Computed values

Compound	Symmetry	System	observed	Method	Remark	E$_{form}$ [eV/atom]
MgCu3O4	Cmmm	-	-	SevenNet-0 (machine-learned potential)	doubtful: the cell's symmetry or starting geometry may have kept it from a lower structure	-1.03
rhombohedral KN$_3$	R$\bar{3}$m, no. 166	-	KN3 (I4/mcm): formation enthalpy -0.33 kcal/mol, or -0.00358 eV/atom	optB88-vdW	-	-0.35
monoclinic Li$_2$Ga$_2$SeTe$_3$	C2, no. 5	-	-	PBEsol	-	-0.65
monoclinic AgPb$_2$ClBr$_4$	C2/m, no. 12	-	-	PBEsol+D3(BJ)	doubtful: it includes the strain energy of another functional's geometry	-1.01
tetragonal Ba$_2$MgCd	P4/mmm, no. 123	-	-	r²SCAN	-	-0.19
triclinic CsVSSe$_2$	P$\bar{1}$, no. 2	-	-	SOGGA	doubtful: it includes the strain energy of another functional's geometry	-0.89
orthorhombic Ta$_6$WCo$_5$	Immm, no. 71	-	-	MACE-MPA-0 (machine-learned potential)	not the ground state	-0.09
AgSbF6	Fm-3m	-	-	SevenNet-0 (machine-learned potential)	-	-2.01
Cu4Sn3Bi	Pmm2	-	-	LAK	doubtful: it includes the strain energy of another functional's geometry	0.19
rhombohedral K$_5$LiSb$_2$	R$\bar{3}$m, no. 166	-	-	PET-OMAD-S+D3(BJ) (machine-learned potential)	-	-0.47
PtPdNi2	R-3m	-	-	MACE-MPA-0 (machine-learned potential)	-	0.07
monoclinic AsP$_3$	Cm, no. 8	2D sheet, 1 layer	-	HSE06+D3(BJ)	doubtful: it includes the strain energy of another functional's geometry	0.24
VIr5	Cmmm	-	-	vdW-DF-C09	doubtful: it includes the strain energy of another functional's geometry	-0.33
tetragonal TiSiO$_4$	P$\bar{4}$2$_1$m, no. 113	-	-	LDA	doubtful: it includes the strain energy of another functional's geometry	-3.22
orthorhombic YNiAlGa	Cmc2$_1$, no. 36	-	-	r2SCAN+rVV10	-	-0.70
hexagonal CaLa$_2$Ag$_3$Au$_3$	P$\bar{6}$2m, no. 189	-	-	vdW-DF2	doubtful: it includes the strain energy of another functional's geometry	-0.57
Hf3ZrO8	I-42m	-	-	revTPSS	doubtful: it includes the strain energy of another functional's geometry	-3.51
orthorhombic V$_5$Co	Cmmm, no. 65	-	-	r²SCAN	-	-0.07
rhombohedral CdHg$_3$SeS$_3$	R3m, no. 160	-	-	r2SCAN+D4	doubtful: it includes the strain energy of another functional's geometry	-0.37
monoclinic TiMo$_2$NbTe$_7$Se	Pm, no. 6	-	-	PET-OMat-S (machine-learned potential)	doubtful: it includes the strain energy of another functional's geometry	-0.42
Pb2Cd6Se4TeS3	Fmm2	-	-	PBEsol	-	-0.46
tetragonal MnCoFe$_3$Ni$_3$	I4mm, no. 107	-	-	r²SCAN	-	-0.04
rhombohedral Sr$_2$NH	R$\bar{3}$m, no. 166	-	-	PBEsol+D3(BJ)	doubtful: it includes the strain energy of another functional's geometry	-0.80
rhombohedral LaYGeSe	R3m, no. 160	-	-	MS1	doubtful: it includes the strain energy of another functional's geometry	-1.49
trigonal BaMgAg$_2$In$_2$	P$\bar{3}$m1, no. 164	-	-	PBEsol	-	-0.30
orthorhombic ScNi$_2$Pt$_3$	Cmmm, no. 65	-	-	SCAN	doubtful: it includes the strain energy of another functional's geometry	-0.63
tetragonal Ta$_3$Au$_2$	I4/mmm, no. 139	-	-	r²SCAN	-	-0.17
hexagonal Cd$_3$SSe$_2$	P6$_3$mc, no. 186	-	-	LDA	doubtful: it includes the strain energy of another functional's geometry	-0.56
Cs2Rb2Na4Se3S	I4mm	-	-	HSE06	-	-1.18
Cl8F4KRb3	I4/mmm, No. 139	-	-	PBEsol	-	-1.43
cubic PdPS	P2$_1$3, no. 198	-	-	PBEsol	-	-0.47
CrRu5Si4	P4/mmm	-	-	PBEsol	not the ground state	-0.55